With r²SCAN+rVV10, we obtain for Al₂Si₂O₅(OH)₄ in Cc a C46 of 2.3 GPa.

Calculations on LaMgNiIn₃ in Pmma with DFT (r2SCAN) yield a C44 of 50.3 GPa, a C55 of 40.7 GPa and a C66 of 62.9 GPa.

With DFT (r2SCAN), we obtain for SrIr₂SnSb in P4/nmm a C11 of 157 GPa, a C12 of 91.1 GPa, a C13 of 102 GPa, a C33 of 192 GPa, a C44 of 46.8 GPa and a C66 of 42.8 GPa.

Calculations on CaWSbO₆ in C2/c with r²SCAN+U yield a C44 of 40.2 GPa, a C55 of 43.1 GPa, a C66 of 70.0 GPa, a C15 of -16.2 GPa, a C25 of 12.0 GPa and a C35 of 1.7 GPa.

Calculations on CaFe6Al6 in Immm with DFT (r2SCAN) yield a C11 of 273 GPa, a C12 of 25.4 GPa, a C13 of 68.2 GPa, a C22 of 274 GPa, a C23 of 11.9 GPa and a C33 of 275 GPa.

With DFT (r2SCAN), we obtain for Ta₃Nb₄Au in Pmmm a C44 of 45.3 GPa, a C55 of 58.9 GPa and a C66 of 58.3 GPa.

Calculations on Y3Pt3In2Sn in Amm2 with DFT (r2SCAN) yield a C44 of 53.0 GPa, a C55 of 60.2 GPa and a C66 of 58.9 GPa.

Calculations on Ga₃AsTe₃ in Pmn2₁ with r²SCAN+rVV10 yield a C44 of 32.7 GPa, a C55 of 34.4 GPa and a C66 of 13.7 GPa.

With DFT (r2SCAN), we obtain for Ag₂BiScS₄ in P2/m a C44 of 30.7 GPa, a C55 of 16.8 GPa, a C66 of 9.9 GPa, a C15 of 7.6 GPa, a C25 of 4.2 GPa and a C35 of -11.9 GPa.

With r²SCAN+rVV10, we obtain for MgSb₂Te₄ in R3̄m a C11 of 76.0 GPa, a C12 of 23.9 GPa, a C13 of 19.8 GPa, a C33 of 37.7 GPa, a C44 of 18.2 GPa and a C14 of 6.5 GPa.

With DFT (r2SCAN), we obtain for CrPt6Al in P4/mmm a C11 of 329 GPa, a C12 of 198 GPa, a C13 of 194 GPa, a C33 of 338 GPa, a C44 of 105 GPa and a C66 of 113 GPa.

With r²SCAN+U, we obtain for CaMnF4 in C2/c a C46 of -1.4 GPa.

Calculations on Nb₂Ni₃Ru₃ in Pmmm with DFT (r2SCAN) yield a C11 of 381 GPa, a C12 of 175 GPa, a C13 of 221 GPa, a C22 of 362 GPa, a C23 of 200 GPa and a C33 of 357 GPa.

Calculations on BaCa₂YAu₄ in R3̄m with DFT (r2SCAN) yield a C11 of 87.1 GPa, a C12 of 40.3 GPa, a C13 of 32.6 GPa, a C33 of 34.8 GPa, a C44 of 23.9 GPa and a C14 of -2.8 GPa.

With r²SCAN+U, we obtain for MnInCrO4 in Imma a C44 of 77.1 GPa, a C55 of 69.0 GPa and a C66 of 43.3 GPa.

With r²SCAN+U, we obtain for MnHfF₆ in R3̄ a C11 of 27.8 GPa, a C12 of -18.0 GPa, a C13 of 8.3 GPa, a C33 of 45.7 GPa, a C44 of 25.1 GPa and a C14 of -13.3 GPa.